{"compound": "reaction Mo((CH3)3CN)2Cl2(g) + 4 (CH3)3CNH2(g) → Mo(s) + 6 HCN(g) + 18 CH3(g) + 2 HCl(g)", "method": "RPBE//rev-vdW-DF2", "remark": "this method missed its lab check, putting depositions too far uphill", "ZPE-uncorrected reaction energy (electronic energies only) [eV]": 41.75, "ΔrG at 200 °C, pi = 1 bar for every gas [eV]": 21.99, "ΔrG at 300 °C, pi = 1 bar for every gas [eV]": 18.57, "ΔrG at 400 °C, pi = 1 bar for every gas [eV]": 15.16}
{"compound": "reaction Ru(cod)(CO)3(g) + 1/9 (CH3)3CNH2(g) → Ru(s) + 59/18 CH3CCH(g) + 3/2 CO2(g) + 1/9 HCN(g)", "system": "cod: 1,5-cyclooctadiene", "method": "optB88-vdW//rev-vdW-DF2", "remark": "this method missed its lab check, putting depositions too far uphill", "ZPE-uncorrected reaction energy (electronic energies only) [eV]": 4.96, "ΔrG at 200 °C, pi = 1 bar for every gas [eV]": 1.50, "ΔrG at 300 °C, pi = 1 bar for every gas [eV]": 0.85, "ΔrG at 400 °C, pi = 1 bar for every gas [eV]": 0.20}